Simulation summary

atomic Cl on Cl-precovered Rh(211) (5.6 Cl/nm²), slab cell with a surface area of 1.07 nm² | rev-vdW-DF2 (remark: this method missed its lab check on clean surfaces) | adsorption energy (negative if bound): -2.93 eV | change in adsorption energy from the clean surface (positive if weaker): 0.95 eV
quartz (SiO$_2$) (No. 154), germanium-vacancy pair (GeSi–VO), net magnetization 0 μB (q = +2), 1 μB (q = +1) | HISS (remark: one charge is never the lowest (negative U); an unsure charge correction; this method missed its lab check) | transition level above valence band (+2/+1): 2.96 eV | transition level below conduction band (+2/+1): 6.02 eV
uncovered (0001) face of ruthenium, band of the C-O stretch of CO bonded to W (the lower in wavenumber of 2 such; 2 modes per cell) at the reacting site after the step W(CO)6 → W(CO)5* + CO*, 1.0 nm² per periodic cell | rev-vdW-DF2 (remark: not checked against measurements; the product may have lower forms) | infrared intensity (per cell, field normal to the surface): 10 km/mol
H-passivated Si(111) surface with one H per top-layer Si, ordered monolayer of the alkene C8H7F9 (Si-H* + R-CH=CH2 → Si-CH2CH2R*, R = 1H,1H,2H,2H-perfluorohexyl), areal density 2.23 nm⁻², 2-molecule supercell | r2SCAN+rVV10 on rev-vdW-DF2 geometries (remark: this kind of calculation missed its lab check; such changes were mostly too negative) | change in work function on coating (the step in the vacuum level, with no band bending): -0.15 eV
Al_In near the a-Al$_2$O$_3$/a-In$_3$GaZn$_2$O$_8$ interface, within a-In$_3$GaZn$_2$O$_8$, 2.3 Å beyond interface 1, first shell of 5 O | HSE06 hybrid DFT (remark: one site in one model; shallow levels aren't counted) | stable charge with the Fermi level at the VBM of amorphous In3GaZn2O8: 2 e | stable charge with the Fermi level at the CBM of amorphous In3GaZn2O8: 0.00 e
free-standing ZrO$_2$ slab (parent phase: monoclinic P21/c, orientation: (001), cation layers: 6), (2×1) slab cell, clean, 1 Ba-for-Zr substitution and 1 V_O per 54 Å² surface unit cell, dopants at the slab centre | r2SCAN on r2SCAN+rVV10 geometries (remark: not checked against measurements; the doped film is only metastable) | solution energy (taking up rock-salt BaO and giving off monoclinic ZrO2): 1.456 eV per Ba | magnitude of the change on doping in the vacuum-level step: 0.63 eV
θ-Al2O3 (C2/m), Hf on Al's site next to a vacancy of Al, charge +1, spin 3/2, on the Al site with 4 O at a mean 1.77 Å and the Al site with 4 O at a mean 1.77 Å, about Cs symmetry, nucleus: O with 2 Al at 1.80 to 1.89 Å, with the most spin, mean of 2 alike | DD-PBE0 on HSE06 geometries (remark: the ground state is unsure) | isotropic ¹⁷O hyperfine coupling a: -19.6 MHz | axial ¹⁷O hyperfine coupling b (A∥ = a + 2b): -43.7 MHz | quadrupole coupling eQVzz/h of ¹⁷O: -14.8 MHz | net spin on the atom (in its Voronoi cell): 0.866 electrons
clean AlSb(110), reaction Ga(C2H5)3(g) → Ga(C2H5)2* + C2H5* (dissociative adsorption; Ga(C2H5)2 goes to the Sb atom and C2H5 to the Al atom) at two bonded surface atoms (bare Al and bare Sb), 1.61 nm² cell | RPBE//r2SCAN+rVV10 (remark: not checked against measurements) | adsorption energy before reaction (negative if bound): 0.24 eV | reaction energy (from the separated reactants to the product): -0.46 eV